Simulation summary

CoNi2Cl5Br in Cm; PBEsol; net moment: 0.78 μB per atom
rhombohedral LaGaO3; PBE; lattice constant a: 5.595 Å; lattice constant c: 13.46 Å; density: 7.006 g/cm³; mean distance to the nearest neighbour: 2.086 Å; shortest distance between two atoms: 2.004 Å [experiment: a = 5.543, c = 13.437 Å (trigonal); LaGaO3 (perovskite, Pnma): density 7.208 g/cm³ (from unit-cell volume)]
ordered In0.5Ga0.5As0.5Sb0.5(11-20) slab in R3m, 4.4-Å-thick slab; LDA; electron affinity: 3.85 eV
α-GeTe in R3m, In substituting for Ge, under -1.5% of biaxial strain in the (0001) plane, 1 in 16; PET-OMAD-S (machine-learned potential); substitution energy: -0.30 eV
ordered Hf0.5Ti0.5O2(100) slab in C2/m, 10.1-Å-thick slab; PBE; calculated band gap: 2.28 eV [experiment: Hf0.5Ti0.5O2 (orthorhombic, Pbcn): optical gap 3.42 eV (film, annealed, indirect allowed transition, XPS Hf:Ti 0.38:0.62, optical absorption)]
WSSe, isolated sheet; RPBE; calculated widest gap near the Fermi level: 1.725 eV; calculated gap between filled and empty levels: 1.725 eV
Ga4AlP2As3 in I-4m2, (100) surface, 7.9 Å film; LDA; calculated band gap: 1.03 eV
Li2MnO2 in P-3m1, (0001) surface, 5.2 Å film; PBEsol; net moment: 1.00 μB per atom
ReAg2Cl6 (rhenium silver chloride) in R-3, isolated sheet, number of layers: 1; r²SCAN; ionization potential: 6.71 eV
Cr3Si-type Mo3Al, neutral C_i defect, 32-atom supercell; vdW-DF-C09; density of states within about 0.4 eV of the Fermi level: 0.462 states/eV per atom
NiSi (nickel silicide), (100) surface slab, ~10 Å thick, outermost Si replaced by Al; PBEsol; mean distance to the nearest neighbour: 2.278 Å; height between the outermost atoms: 9.374 Å; distance from a replaced site to the nearest atom of the rest of the film: 2.334 Å
TiGe2O6 in C2; PBEsol; energy of formation: -2.15 eV per atom